{"compound": "orthorhombic barium metasilicate", "space_group": "Amm2", "method": "PBE", "calculated lowest direct band-gap energy E_dir [eV]": 3.157}